Relaxed structures from a DFT study of these cases:
- tetrakis(dimethylamido)hafnium adsorbed on Ge(100)-(2×1), with one H on each dimer atom
- the reaction Ge-H* + Hf(NMe2)4 → Ge-Hf(NMe2)3* + HNMe2 (Hf(NMe2)4 = tetrakis(dimethylamido)hafnium) on Ge(100)-(2×1), with one H on each dimer atom
- the reaction Ge-H* + Hf(NMe2)4 → Ge-NMe2* + HfH(NMe2)3 (Hf(NMe2)4 = tetrakis(dimethylamido)hafnium) on Ge(100)-(2×1), with one H on each dimer atom

They can include metastable forms and reference structures, such as a clean host or a free molecule. Learned potentials proposed many of the starting structures, and made any amorphous part.

A slab (C8Ge56H48HfN4), relaxed in r2SCAN+rVV10 with the first 32 atoms held:
117
Lattice="11.3135 0 0 0 11.3135 0 0 0 32.5" pbc="T T F"
H 3.677 0.848 6.007
H 9.331 0.846 6
H 4.808 1.98 6.007
H 10.467 1.982 6
H 0.846 3.674 6
H 6.505 3.677 6.007
H 1.982 4.811 6
H 7.637 4.808 6.007
H 3.674 6.503 6
H 9.334 6.505 6.007
H 4.811 7.639 6
H 10.465 7.637 6.007
H 0.848 9.334 6.007
H 6.503 9.331 6
H 1.98 10.465 6.007
H 7.639 10.467 6
Ge 2.828 0 6.937
Ge 8.485 0 6.937
Ge 0 2.828 6.937
Ge 5.657 2.828 6.937
Ge 2.828 5.657 6.937
Ge 8.485 5.657 6.937
Ge 0 8.485 6.937
Ge 5.657 8.485 6.937
Ge 1.414 1.414 8.352
Ge 7.071 1.414 8.352
Ge 4.243 4.243 8.352
Ge 9.899 4.243 8.352
Ge 1.414 7.071 8.352
Ge 7.071 7.071 8.352
Ge 4.243 9.899 8.352
Ge 9.899 9.899 8.352
Ge 11.288 0.025 9.756
Ge 8.51 2.807 9.759
Ge 2.804 2.851 9.758
Ge 0.02 5.635 9.759
Ge 5.637 5.677 9.758
Ge 2.85 8.464 9.757
Ge 8.464 8.507 9.759
Ge 5.68 11.29 9.757
Ge 4.242 1.413 11.078
Ge 7.076 4.243 11.085
Ge 9.898 7.07 11.088
Ge 1.41 9.901 11.078
Ge 4.242 7.067 11.249
Ge 9.902 1.418 11.258
Ge 1.408 4.24 11.255
Ge 7.075 9.902 11.255
Ge 2.822 0.003 12.437
Ge 5.662 2.822 12.438
Ge 11.312 8.49 12.444
Ge 8.487 5.656 12.455
Ge 8.49 0.005 12.717
Ge 11.312 2.83 12.73
Ge 2.825 5.653 12.707
Ge 5.659 8.481 12.703
Ge 1.504 1.331 14.014
Ge 6.993 1.501 14.007
Ge 4.327 4.156 13.984
Ge 9.81 4.326 14.025
Ge 7.15 6.993 14.006
Ge 1.33 7.152 13.993
Ge 9.985 9.823 14.007
Ge 4.158 9.975 13.976
Ge 5.126 0.511 15.238
Ge 2.31 9.006 15.249
Ge 3.387 2.29 15.252
Ge 7.939 3.367 15.283
Ge 6.171 5.13 15.255
Ge 10.778 6.206 15.262
Ge 9.01 7.966 15.264
Ge 0.548 10.769 15.262
H 5.461 0.101 16.68
H 0.526 2.278 16.721
H 3.072 2.669 16.707
H 8.309 2.988 16.732
H 5.75 5.515 16.684
H 11.169 5.869 16.709
H 8.639 8.345 16.709
H 2.696 8.63 16.691
H 0.191 11.129 16.715
H 7.955 0.494 16.806
H 10.65 3.491 17.217
C 0.256 2.98 17.526
H 9.467 0.073 17.628
H 1.051 3.742 17.574
C 8.407 0.273 17.788
H 8.185 5.797 17.911
H 6.291 1.999 18.153
H 7.933 10.663 18.154
H 1.624 0.895 18.548
H 7.173 4.501 18.561
N 8.24 1.36 18.719
N 0.069 2.305 18.793
C 7.934 5.237 18.829
H 10.39 6.198 18.892
C 6.853 1.635 19.029
C 1.276 1.664 19.255
H 6.333 0.742 19.406
H 2.101 2.386 19.37
N 9.096 4.598 19.395
H 7.477 5.957 19.526
Hf 9.555 2.617 19.622
H 6.773 2.406 19.809
C 10.116 5.565 19.751
H 11.032 5.064 20.086
H 1.106 1.185 20.221
H 9.787 6.235 20.56
H 9.087 0.104 21.311
N 9.696 2.095 21.583
C 9.398 0.78 22.111
H 10.292 4.006 22.227
H 10.274 0.335 22.607
C 10.085 3.013 22.634
H 8.589 0.815 22.857
H 10.991 2.67 23.156
H 9.295 3.124 23.391

A slab (C8Ge56H48HfN4), relaxed in r2SCAN+rVV10 with the first 32 atoms held:
117
Lattice="11.3135 0 0 0 11.3135 0 0 0 32.5" pbc="T T F"
H 3.677 0.848 6.007
H 9.331 0.846 6
H 4.808 1.98 6.007
H 10.467 1.982 6
H 0.846 3.674 6
H 6.505 3.677 6.007
H 1.982 4.811 6
H 7.637 4.808 6.007
H 3.674 6.503 6
H 9.334 6.505 6.007
H 4.811 7.639 6
H 10.465 7.637 6.007
H 0.848 9.334 6.007
H 6.503 9.331 6
H 1.98 10.465 6.007
H 7.639 10.467 6
Ge 2.828 0 6.937
Ge 8.485 0 6.937
Ge 0 2.828 6.937
Ge 5.657 2.828 6.937
Ge 2.828 5.657 6.937
Ge 8.485 5.657 6.937
Ge 0 8.485 6.937
Ge 5.657 8.485 6.937
Ge 1.414 1.414 8.352
Ge 7.071 1.414 8.352
Ge 4.243 4.243 8.352
Ge 9.899 4.243 8.352
Ge 1.414 7.071 8.352
Ge 7.071 7.071 8.352
Ge 4.243 9.899 8.352
Ge 9.899 9.899 8.352
Ge 11.292 0.022 9.757
Ge 8.509 2.807 9.758
Ge 2.805 2.851 9.759
Ge 0.022 5.633 9.758
Ge 5.635 5.678 9.756
Ge 2.851 8.462 9.757
Ge 8.463 8.508 9.759
Ge 5.676 11.294 9.759
Ge 4.24 1.417 11.089
Ge 7.07 4.242 11.082
Ge 9.899 7.068 11.082
Ge 1.417 9.901 11.081
Ge 9.906 1.419 11.252
Ge 1.412 4.24 11.257
Ge 4.24 7.066 11.252
Ge 7.069 9.902 11.251
Ge 5.657 2.831 12.449
Ge 8.483 5.655 12.443
Ge 0.007 8.481 12.436
Ge 2.823 0.004 12.451
Ge 8.488 0.007 12.703
Ge 0.003 2.828 12.726
Ge 2.827 5.65 12.717
Ge 5.653 8.483 12.703
Ge 1.497 1.33 14.026
Ge 6.999 1.502 14
Ge 4.323 4.158 14.012
Ge 9.807 4.322 14.008
Ge 7.146 6.992 13.993
Ge 1.337 7.153 14.004
Ge 9.984 9.82 13.977
Ge 4.16 9.974 13.992
Ge 5.148 0.51 15.246
Ge 10.761 6.208 15.237
Ge 9.003 7.975 15.24
Ge 3.391 2.271 15.266
Ge 7.938 3.374 15.27
Ge 6.18 5.138 15.263
Ge 2.295 9.021 15.256
Ge 0.523 10.766 15.258
H 0.557 3.49 16.53
H 10.56 2.303 16.586
H 5.522 0.134 16.691
H 3.067 2.617 16.726
H 8.294 3.013 16.72
H 5.815 5.519 16.707
H 11.131 5.858 16.696
H 8.626 8.377 16.673
H 2.666 8.673 16.706
H 0.133 11.082 16.71
H 2.156 4.931 16.831
H 3.092 6.428 16.911
C 0.041 2.781 17.185
H 0.76 1.986 17.442
C 2.701 5.59 17.513
H 3.577 5.029 17.879
H 7.85 6.79 18.183
N 10.825 3.433 18.355
H 9.231 2.067 18.629
N 1.858 6.045 18.592
H 8.276 5.146 18.68
H 9.464 8.646 18.717
H 2.87 7.878 18.92
C 8.362 6.2 18.959
Hf 0.011 5.286 19.082
N 9.751 6.579 19.096
C 10.086 2.492 19.177
H 10.717 1.649 19.499
C 2.569 6.965 19.457
C 9.905 7.97 19.465
H 10.964 8.231 19.555
H 7.802 6.351 19.896
H 3.486 6.511 19.863
H 9.7 2.98 20.075
H 1.946 7.263 20.304
H 9.421 8.192 20.429
H 2.021 4.035 20.744
N 0.186 5.007 21.086
C 1.341 4.275 21.568
H 9.739 5.905 21.768
H 1.055 3.329 22.051
C 10.592 5.347 22.156
H 1.913 4.859 22.306
H 10.208 4.449 22.667
H 11.084 5.963 22.924

A slab (C8Ge56H48HfN4), relaxed in r2SCAN+rVV10 with the first 32 atoms held:
117
Lattice="11.3135 0 0 0 11.3135 0 0 0 32.5" pbc="T T F"
H 3.677 0.848 6.007
H 9.331 0.846 6
H 4.808 1.98 6.007
H 10.467 1.982 6
H 0.846 3.674 6
H 6.505 3.677 6.007
H 1.982 4.811 6
H 7.637 4.808 6.007
H 3.674 6.503 6
H 9.334 6.505 6.007
H 4.811 7.639 6
H 10.465 7.637 6.007
H 0.848 9.334 6.007
H 6.503 9.331 6
H 1.98 10.465 6.007
H 7.639 10.467 6
Ge 2.828 0 6.937
Ge 8.485 0 6.937
Ge 0 2.828 6.937
Ge 5.657 2.828 6.937
Ge 2.828 5.657 6.937
Ge 8.485 5.657 6.937
Ge 0 8.485 6.937
Ge 5.657 8.485 6.937
Ge 1.414 1.414 8.352
Ge 7.071 1.414 8.352
Ge 4.243 4.243 8.352
Ge 9.899 4.243 8.352
Ge 1.414 7.071 8.352
Ge 7.071 7.071 8.352
Ge 4.243 9.899 8.352
Ge 9.899 9.899 8.352
Ge 11.293 0.021 9.76
Ge 2.807 2.849 9.758
Ge 8.51 2.804 9.757
Ge 0.022 5.633 9.756
Ge 5.634 5.68 9.758
Ge 2.849 8.466 9.758
Ge 8.462 8.509 9.758
Ge 5.678 11.292 9.758
Ge 4.24 1.411 11.087
Ge 7.072 4.241 11.077
Ge 9.899 7.07 11.078
Ge 1.415 9.901 11.09
Ge 9.901 1.412 11.256
Ge 1.411 4.238 11.253
Ge 4.241 7.075 11.252
Ge 7.071 9.903 11.255
Ge 5.662 2.826 12.439
Ge 8.484 5.656 12.437
Ge 11.31 8.482 12.442
Ge 2.827 0.003 12.459
Ge 8.488 0 12.718
Ge 0.001 2.824 12.721
Ge 2.825 5.656 12.704
Ge 5.654 8.492 12.713
Ge 1.493 1.33 14.026
Ge 6.991 1.499 14.005
Ge 4.325 4.162 13.983
Ge 9.812 4.325 13.998
Ge 7.153 6.992 13.988
Ge 1.33 7.149 13.995
Ge 9.987 9.815 14.003
Ge 4.161 9.984 14.016
Ge 6.178 5.137 15.244
Ge 5.132 0.539 15.271
Ge 3.369 2.312 15.26
Ge 7.941 3.376 15.255
Ge 10.781 6.183 15.257
Ge 9.013 7.951 15.254
Ge 2.292 9.007 15.26
Ge 0.528 10.77 15.277
H 5.524 0.17 16.713
H 9.027 0.346 16.734
H 3.017 2.739 16.694
H 8.295 3.029 16.708
H 5.799 5.513 16.688
H 11.167 5.785 16.692
H 8.61 8.321 16.691
H 2.66 8.611 16.702
H 0.137 11.088 16.734
H 10.719 2.126 17.439
H 2.972 11.167 17.49
C 8.846 0.184 17.812
H 1.859 1.114 18.036
H 0.17 8.429 18.03
H 8.559 10.453 17.95
H 7.988 0.817 18.085
C 2.549 0.343 18.386
H 10.092 7.398 18.392
C 10.416 1.878 18.471
N 10.009 0.495 18.604
H 9.61 2.571 18.752
C 10.971 7.887 18.836
H 3.387 0.849 18.892
H 3.269 9.148 18.921
H 11.271 2.1 19.126
H 0.337 7.091 19.178
N 1.88 10.715 19.246
C 2.789 9.701 19.743
Hf 11.227 10.71 19.811
N 10.596 8.783 19.911
H 2.257 8.971 20.361
H 3.593 10.137 20.355
H 8.968 7.63 20.608
C 9.9 8.087 20.971
H 9.153 1 21.416
H 10.513 7.276 21.394
N 11.055 0.156 21.689
H 9.649 8.777 21.778
C 9.923 0.909 22.186
H 1.641 10.799 22.29
H 10.213 1.924 22.496
C 0.787 0.044 22.684
H 1.156 1.03 23.002
H 9.467 0.422 23.061
H 0.433 10.835 23.586

A slab (C8Ge56H48HfN4), relaxed in r2SCAN+rVV10 with the first 32 atoms held:
117
Lattice="11.3135 0 0 0 11.3135 0 0 0 32.5" pbc="T T F"
H 3.677 0.848 6.007
H 9.331 0.846 6
H 4.808 1.98 6.007
H 10.467 1.982 6
H 0.846 3.674 6
H 6.505 3.677 6.007
H 1.982 4.811 6
H 7.637 4.808 6.007
H 3.674 6.503 6
H 9.334 6.505 6.007
H 4.811 7.639 6
H 10.465 7.637 6.007
H 0.848 9.334 6.007
H 6.503 9.331 6
H 1.98 10.465 6.007
H 7.639 10.467 6
Ge 2.828 0 6.937
Ge 8.485 0 6.937
Ge 0 2.828 6.937
Ge 5.657 2.828 6.937
Ge 2.828 5.657 6.937
Ge 8.485 5.657 6.937
Ge 0 8.485 6.937
Ge 5.657 8.485 6.937
Ge 1.414 1.414 8.352
Ge 7.071 1.414 8.352
Ge 4.243 4.243 8.352
Ge 9.899 4.243 8.352
Ge 1.414 7.071 8.352
Ge 7.071 7.071 8.352
Ge 4.243 9.899 8.352
Ge 9.899 9.899 8.352
Ge 11.294 0.021 9.758
Ge 2.808 2.85 9.758
Ge 8.506 2.806 9.758
Ge 0.025 5.634 9.758
Ge 5.633 5.68 9.758
Ge 2.85 8.462 9.759
Ge 8.461 8.507 9.756
Ge 5.677 11.294 9.759
Ge 4.242 1.416 11.088
Ge 7.067 4.242 11.082
Ge 9.9 7.072 11.076
Ge 1.416 9.899 11.086
Ge 9.903 1.415 11.251
Ge 1.42 4.243 11.255
Ge 4.238 7.067 11.257
Ge 7.067 9.898 11.251
Ge 8.49 5.653 12.434
Ge 11.308 8.485 12.441
Ge 5.649 2.838 12.451
Ge 2.835 11.308 12.451
Ge 8.485 0 12.702
Ge 0.008 2.828 12.711
Ge 2.828 5.654 12.727
Ge 5.651 8.483 12.712
Ge 1.502 1.328 14.002
Ge 6.991 1.496 13.985
Ge 4.324 4.161 14.034
Ge 9.824 4.327 13.995
Ge 7.155 6.984 13.985
Ge 1.324 7.156 13.999
Ge 9.975 9.821 13.996
Ge 4.158 9.971 14.018
Ge 7.969 3.348 15.247
Ge 9.002 7.96 15.249
Ge 5.144 0.526 15.258
Ge 3.364 2.278 15.276
Ge 6.218 5.121 15.26
Ge 10.769 6.198 15.255
Ge 2.279 9.011 15.266
Ge 0.524 10.783 15.254
H 2.432 5.402 16.62
H 5.56 0.174 16.696
H 2.979 2.618 16.726
H 8.345 2.971 16.692
H 5.91 5.509 16.714
H 11.135 5.833 16.702
H 8.601 8.335 16.686
H 2.588 8.625 16.726
H 0.143 11.167 16.695
H 3.694 6.532 17.141
C 3.06 5.708 17.477
H 4.909 9.008 17.513
H 3.125 10.864 17.47
H 3.714 4.853 17.708
H 0.043 8.211 17.852
H 0.753 4.648 18.271
N 2.263 6.098 18.611
C 4.709 8.971 18.597
H 10.375 9.503 18.556
C 3.028 10.691 18.557
C 10.793 8.503 18.747
H 9.946 7.804 18.839
H 2.002 10.932 18.841
H 4.93 7.948 18.933
N 3.342 9.332 18.912
H 3.704 0.094 19.047
C 1.415 5.016 19.07
H 5.433 9.637 19.089
H 2.002 4.156 19.428
Hf 2.237 7.82 19.712
H 0.771 5.346 19.895
N 0.33 8.49 19.92
H 10.52 9.905 21.017
C 10.924 8.886 21.11
H 10.07 8.219 21.31
H 2.695 5.375 21.599
N 2.948 7.46 21.583
H 3.38 9.494 21.896
H 0.268 8.859 21.98
C 3.064 6.178 22.241
C 3.452 8.534 22.416
H 4.109 5.945 22.495
H 4.507 8.38 22.686
H 2.489 6.149 23.179
H 2.884 8.618 23.355

A slab (C6Ge56H41HfN3), relaxed in r2SCAN+rVV10 with the first 32 atoms held:
107
Lattice="11.3135 0 0 0 11.3135 0 0 0 32.5" pbc="T T F"
H 3.677 0.848 6.007
H 9.331 0.846 6
H 4.808 1.98 6.007
H 10.467 1.982 6
H 0.846 3.674 6
H 6.505 3.677 6.007
H 1.982 4.811 6
H 7.637 4.808 6.007
H 3.674 6.503 6
H 9.334 6.505 6.007
H 4.811 7.639 6
H 10.465 7.637 6.007
H 0.848 9.334 6.007
H 6.503 9.331 6
H 1.98 10.465 6.007
H 7.639 10.467 6
Ge 2.828 0 6.937
Ge 8.485 0 6.937
Ge 0 2.828 6.937
Ge 5.657 2.828 6.937
Ge 2.828 5.657 6.937
Ge 8.485 5.657 6.937
Ge 0 8.485 6.937
Ge 5.657 8.485 6.937
Ge 1.414 1.414 8.352
Ge 7.071 1.414 8.352
Ge 4.243 4.243 8.352
Ge 9.899 4.243 8.352
Ge 1.414 7.071 8.352
Ge 7.071 7.071 8.352
Ge 4.243 9.899 8.352
Ge 9.899 9.899 8.352
Ge 11.291 0.022 9.756
Ge 2.806 2.85 9.758
Ge 8.504 2.807 9.754
Ge 0.024 5.635 9.76
Ge 5.635 5.681 9.758
Ge 2.854 8.459 9.755
Ge 8.462 8.506 9.759
Ge 5.677 11.292 9.762
Ge 4.242 1.419 11.089
Ge 7.07 4.243 11.081
Ge 9.895 7.066 11.086
Ge 1.417 9.895 11.075
Ge 9.894 1.414 11.246
Ge 1.421 4.246 11.258
Ge 4.245 7.075 11.256
Ge 7.065 9.893 11.257
Ge 5.65 2.847 12.449
Ge -0.001 8.485 12.436
Ge 2.831 11.304 12.44
Ge 8.483 5.648 12.45
Ge 8.477 0.003 12.705
Ge 11.305 2.83 12.701
Ge 2.845 5.655 12.721
Ge 5.666 8.471 12.73
Ge 1.488 1.331 13.975
Ge 6.987 1.513 13.989
Ge 4.369 4.202 14.035
Ge 9.806 4.309 14.007
Ge 7.124 6.93 14.021
Ge 1.334 7.152 13.989
Ge 9.973 9.815 13.988
Ge 4.163 9.979 14.013
Ge 5.114 0.563 15.238
Ge 3.345 2.315 15.216
Ge 10.785 6.182 15.241
Ge 9.009 7.936 15.224
Ge 2.274 9.025 15.249
Ge 0.515 10.792 15.244
Ge 7.914 3.383 15.263
Ge 6.143 5.17 15.459
H 5.48 0.252 16.702
H 2.941 2.614 16.669
H 8.344 2.907 16.668
H 11.163 5.824 16.695
H 8.683 8.3 16.683
H 2.612 8.651 16.706
H 6.32 9.204 16.683
H 0.145 11.166 16.693
H 4.992 8.053 16.825
C 5.685 8.68 17.411
H 5.074 9.43 17.932
H 8.617 5.859 18.101
Hf 5.93 5.96 18.112
H 2.663 4.269 18.239
N 6.467 7.872 18.325
H 4.317 3.724 18.496
H 9.065 4.202 18.504
H 8.061 9.237 18.547
H 2.128 6.688 18.575
N 4.035 5.802 18.736
C 3.558 4.436 18.85
C 8.541 5.088 18.883
H 3.436 7.782 19.058
N 7.148 4.797 19.196
C 3.05 6.768 19.168
C 7.359 8.647 19.152
H 9.085 5.464 19.761
H 7.938 7.99 19.803
H 6.8 9.35 19.784
H 7.45 2.821 19.862
H 3.317 4.175 19.89
C 7.008 3.769 20.199
H 2.781 6.617 20.223
H 5.954 3.593 20.421
H 7.508 4.051 21.135

A slab (C6Ge56H41HfN3), relaxed in r2SCAN+rVV10 with the first 32 atoms held:
107
Lattice="11.3135 0 0 0 11.3135 0 0 0 32.5" pbc="T T F"
H 3.677 0.848 6.007
H 9.331 0.846 6
H 4.808 1.98 6.007
H 10.467 1.982 6
H 0.846 3.674 6
H 6.505 3.677 6.007
H 1.982 4.811 6
H 7.637 4.808 6.007
H 3.674 6.503 6
H 9.334 6.505 6.007
H 4.811 7.639 6
H 10.465 7.637 6.007
H 0.848 9.334 6.007
H 6.503 9.331 6
H 1.98 10.465 6.007
H 7.639 10.467 6
Ge 2.828 0 6.937
Ge 8.485 0 6.937
Ge 0 2.828 6.937
Ge 5.657 2.828 6.937
Ge 2.828 5.657 6.937
Ge 8.485 5.657 6.937
Ge 0 8.485 6.937
Ge 5.657 8.485 6.937
Ge 1.414 1.414 8.352
Ge 7.071 1.414 8.352
Ge 4.243 4.243 8.352
Ge 9.899 4.243 8.352
Ge 1.414 7.071 8.352
Ge 7.071 7.071 8.352
Ge 4.243 9.899 8.352
Ge 9.899 9.899 8.352
Ge 11.292 0.022 9.756
Ge 8.504 2.808 9.754
Ge 2.806 2.85 9.758
Ge 0.024 5.635 9.76
Ge 5.635 5.681 9.758
Ge 2.854 8.459 9.755
Ge 8.462 8.507 9.759
Ge 5.678 11.293 9.762
Ge 4.243 1.42 11.09
Ge 7.071 4.244 11.081
Ge 9.896 7.067 11.085
Ge 1.418 9.896 11.075
Ge 9.895 1.415 11.245
Ge 1.422 4.246 11.258
Ge 4.246 7.075 11.256
Ge 7.066 9.894 11.257
Ge 5.651 2.848 12.45
Ge 8.483 5.651 12.448
Ge 0 8.487 12.435
Ge 2.832 11.304 12.439
Ge 8.478 0.004 12.705
Ge 11.306 2.83 12.699
Ge 2.846 5.656 12.722
Ge 5.666 8.472 12.729
Ge 1.488 1.332 13.973
Ge 6.989 1.514 13.989
Ge 4.37 4.203 14.037
Ge 9.808 4.311 14.003
Ge 7.126 6.932 14.021
Ge 1.335 7.153 13.989
Ge 9.974 9.816 13.987
Ge 4.164 9.98 14.012
Ge 5.115 0.565 15.238
Ge 3.345 2.315 15.214
Ge 10.786 6.182 15.238
Ge 9.012 7.937 15.224
Ge 2.275 9.027 15.249
Ge 0.516 10.794 15.244
Ge 7.92 3.385 15.26
Ge 6.147 5.171 15.46
H 5.482 0.254 16.701
H 2.937 2.612 16.668
H 8.356 2.909 16.664
H 11.165 5.822 16.692
H 8.688 8.305 16.683
H 2.615 8.652 16.705
H 6.318 9.223 16.691
H 0.144 11.169 16.692
H 4.999 8.06 16.817
C 5.683 8.688 17.412
H 5.062 9.428 17.935
H 8.618 5.922 18.117
Hf 5.938 5.966 18.11
H 2.67 4.275 18.222
N 6.468 7.879 18.322
H 4.325 3.726 18.455
H 9.089 4.259 18.468
H 8.05 9.257 18.543
H 2.139 6.691 18.56
N 4.043 5.8 18.73
C 3.57 4.432 18.828
C 8.556 5.127 18.876
H 3.441 7.774 19.081
C 7.363 8.651 19.149
N 7.169 4.812 19.188
C 3.053 6.758 19.167
H 7.493 2.825 19.809
H 9.102 5.485 19.761
H 7.956 7.991 19.783
H 6.804 9.339 19.798
H 3.337 4.155 19.866
C 7.042 3.761 20.167
H 2.769 6.587 20.214
H 5.991 3.57 20.39
H 7.543 4.028 21.108

A slab (C2Ge56H29N), relaxed in r2SCAN+rVV10 with the first 32 atoms held:
88
Lattice="11.3135 0 0 0 11.3135 0 0 0 32.5" pbc="T T F"
H 3.677 0.849 6.007
H 9.331 0.846 6
H 4.808 1.98 6.007
H 10.467 1.982 6
H 0.846 3.674 6
H 6.505 3.677 6.007
H 1.982 4.811 6
H 7.637 4.808 6.007
H 3.674 6.503 6
H 9.334 6.505 6.007
H 4.811 7.639 6
H 10.465 7.637 6.007
H 0.849 9.334 6.007
H 6.503 9.331 6
H 1.98 10.465 6.007
H 7.639 10.467 6
Ge 2.828 0 6.937
Ge 8.485 0 6.937
Ge 0 2.828 6.937
Ge 5.657 2.828 6.937
Ge 2.828 5.657 6.937
Ge 8.485 5.657 6.937
Ge 0 8.485 6.937
Ge 5.657 8.485 6.937
Ge 1.414 1.414 8.352
Ge 7.071 1.414 8.352
Ge 4.243 4.243 8.352
Ge 9.899 4.243 8.352
Ge 1.414 7.071 8.352
Ge 7.071 7.071 8.352
Ge 4.243 9.899 8.352
Ge 9.899 9.899 8.352
Ge 11.291 0.022 9.757
Ge 2.806 2.85 9.759
Ge 8.505 2.811 9.758
Ge 0.02 5.634 9.758
Ge 5.637 5.679 9.758
Ge 2.851 8.463 9.754
Ge 8.462 8.507 9.759
Ge 5.679 11.29 9.758
Ge 4.243 1.412 11.084
Ge 7.076 4.251 11.09
Ge 9.896 7.069 11.086
Ge 1.418 9.9 11.079
Ge 9.895 1.415 11.249
Ge 4.245 7.075 11.249
Ge 1.413 4.242 11.253
Ge 7.066 9.896 11.256
Ge 5.661 2.826 12.441
Ge 0.007 8.481 12.436
Ge 2.829 11.312 12.448
Ge 8.479 5.671 12.465
Ge 11.31 2.824 12.709
Ge 2.835 5.658 12.702
Ge 5.657 8.48 12.721
Ge 8.484 11.312 12.709
Ge 1.49 1.33 14
Ge 6.989 1.496 14.005
Ge 4.326 4.16 13.989
Ge 9.818 4.319 14.003
Ge 7.156 7.009 14.039
Ge 1.345 7.153 13.993
Ge 9.996 9.824 13.985
Ge 4.161 9.982 14.011
Ge 3.349 2.308 15.248
Ge 5.113 0.547 15.262
Ge 7.952 3.361 15.265
Ge 6.18 5.122 15.258
Ge 10.821 6.16 15.259
Ge 9.089 7.954 15.273
Ge 2.292 9.018 15.266
Ge 0.529 10.784 15.265
H 8.244 10.465 16.427
H 5.472 0.2 16.717
H 2.976 2.69 16.692
H 8.329 2.981 16.709
H 5.777 5.467 16.703
H 11.216 5.785 16.699
H 2.655 8.628 16.709
H 0.137 11.162 16.702
H 6.855 9.449 16.873
N 8.777 8.519 17.015
C 7.908 9.678 17.108
H 7.346 7.148 17.826
H 9.043 6.616 17.867
C 8.387 7.484 17.959
H 7.938 10.083 18.126
H 8.483 7.871 18.979
